Computed values

Q: What does r²SCAN give for S at the Σ11 STGB (boundary plane (113), tilt axis [1-10]) in fcc Ir (boundary loaded with 1.17 solute atoms per nm²) (remark: this method missed its lab check)?
A: The energy change on moving the solute from its most stable bulk Ir site to the most stable segregation site (negative if bound) is -0.90 eV.